| crystal | space group | case | theory | remark | IP [eV] |
|---|---|---|---|---|---|
| (100) Ba2FO3Y surface | No. 129 | 8.7 Å thick | r2SCAN+D3(BJ) | - | 3.87 |
| potassium lanthanum fluoride K3LaF6 | No. 12 | (010) facet, 13.3 Å thick | HISS+SOC | - | 9.47 |
| (010) ordered CdS0.4Se0.2Te0.4 surface | No. 8 | 8.7 Å thick | LDA | - | 5.71 |
| ZrO2 | - | (110) film, about 7 Å thick, with Se for the outermost O | HSE12s | - | 4.86 |
| YMoN3 | P21/m | (110) surface, 6.0 Å film | r2SCAN | - | 5.64 |
| cesium strontium tin selenide Cs2SrSn2Se4 | No. 12 | (010) facet, 4.2 Å thick | SG4 | doubtful: the cells may differ in a second way, such as a distortion that only some of them made, so their differences needn't come from the stated change | 4.14 |
| CrITe2 | No. 12 | freestanding sheet, layer count 1 | HSE06+D3(BJ) | - | 5.65 |
| ordered In0.75Ga0.25Se0.75S0.25 | - | freestanding sheet | r2SCAN | doubtful | 6.12 |
| Tl2ZrBr6 | - | (001) film, about 12 Å thick (on the ordered crystal's own axes) | N12-SX | - | 7.05 |
| Ra2LaOsO6 | Fm-3m | (110) surface, 9.1 Å film | HSE06 | not the ground state | 3.82 |
| W2MoS4Te2 | Cm | sheet, 1 layer | LDA | doubtful | 5.02 |
| lead manganese chloride PbMn2Cl6 | No. 162 | (10-11) facet, 12.4 Å thick | PBEsol | - | 5.78 |
| silver cadmium aluminum selenide AgCd2AlSe4 | No. 121 | (100) facet, 15.0 Å thick | HSE06 | - | 6.51 |
| silicon monosulfide (SiS) | No. 36 | freestanding sheet, layer count 1 | rVV10 | - | 5.14 |
| (010) anticotunnite lithium oxide surface | - | 7.7 Å thick | PBEsol+D3 | - | 3.98 |
| (010) ordered In0.8Ga0.2As0.8Sb0.2 surface | No. 8 | 4.3 Å thick | r2SCAN | - | 5.27 |
| cesium indium bromide CsInBr3 | No. 225 | (110) facet, 12.1 Å thick | PBEsol | - | 5.09 |
| niobium tin sulfide NbSn3S8 | - | freestanding sheet | PBEsol | doubtful: the k-points may have missed a band edge, or a crossing of bands | 5.70 |
| barium bismuth oxide Ba5Bi2O2 | No. 12 | (010) facet, 8.3 Å thick | HSE06 | - | 2.43 |
| potassium copper chloride KCuCl2 | - | thin (11-20)-oriented layer, thickness ≈ 10 Å, indices referred to the ordered cell, Cs substituted for the outermost K | LDA | - | 5.16 |
| (110) ordered Zr0.5Ti0.5O2 surface | No. 109 | 7.1 Å thick | PBEsol | - | 7.49 |
| lithium peroxide (LiO) | No. 62 | (001) facet, 12.3 Å thick | PBEsol | - | 3.89 |
| Bi2Se2Te | - | sheet | PBEsol | doubtful | 5.46 |
| Cd2HgTe3 | Pmn21 | (100) surface, 6.9 Å film | optB88-vdW | - | 5.25 |